DFT results

Al₂RhCuCo₄ in Cmmm | LDA | average DOS within approximately ±0.2 eV of the Fermi level 1.247 states/eV per atom | spin polarization near the Fermi level -38.84 % | maximum site-projected spin moment 0.473 Bohr magnetons
Mg4La4Li3CdIn4 in P-43m | PET-OMat-S (machine-learned potential) | polycrystalline P-wave velocity 3.736 km s⁻¹ | polycrystalline transverse sound velocity 2.044 km s⁻¹ | Debye temperature derived from elastic moduli 230.0 K